formula  space group  case  functional  remark  result
interface of In<sub>0.375</sub>Al<sub>0.625</sub>N with Al<sub>0.25</sub>Ga<sub>0.75</sub>N grown on ZnO(0001)  -  -  HSE06 + spin-orbit coupling  the electron barrier from the first layer into the second missed its lab check  theoretical band gap E<sub>g</sub> of In<sub>0.375</sub>Al<sub>0.625</sub>N 2.892 eV
Hf<sub>2</sub>Fe<sub>3</sub>Ir intermetallic  P6<sub>3</sub>/mmc, no. 194  -  r2SCAN  -  electric field gradient (EFG) V<sub>zz</sub> at hafnium nuclei 3.53 ×10²¹ V/m²; magnitude of e²qQ/h at the Hf site 288 MHz; highest pure quadrupole resonance frequency of hafnium 61.7 MHz
Rb2P3  Fmmm  electrons  HSE06 + spin-orbit coupling  -  maximum power factor divided by relaxation time at 300 K 6.5 ×10¹⁰ W/(m K² s); maximum power factor divided by relaxation time at 600 K 17 ×10¹⁰ W/(m K² s); maximum power factor divided by relaxation time at 900 K 27 ×10¹⁰ W/(m K² s)
melilite-type Ba<sub>2</sub>ZnGe<sub>2</sub>O<sub>7</sub>  -  Sb<sub>Ge</sub>, under the most favorable growth conditions for the defect  r2SCAN with HSE06 band edges  -  energy of formation for net charge +1 with the electron chemical potential at the VBM -1.69 eV; energy of formation for net charge 0 with the electron chemical potential at the VBM 1.46 eV; energy of formation for net charge -1 with the electron chemical potential at the VBM 5.02 eV